An In atom (neighbours O at 2.12, 2.14, 2.15, 2.32, 2.40 and 2.45 Å; nearest metal Zn at 2.94 Å; 4.39 Å from the defect) at an O vacancy (charge +1; the missing O was bonded to 3 In; nearest metals In at 2.0 Å, In at 2.1 Å, In at 2.9 Å, In at 3.2 Å and In at 3.7 Å) in amorphous In-Zn oxide (In:Zn = 2:1) was studied in DFT (r2SCAN) (remark: a learned potential made the glass; it may ionize in a larger cell; this form is never the stable one in HSE06), where its s-like net spin within the atom's PAW radius equals 0.005 electrons, its p-orbital spin population in the atom's PAW sphere equals 0.001 electrons and its spin-up minus spin-down d occupation in the atom's PAW sphere equals 0.000 electrons.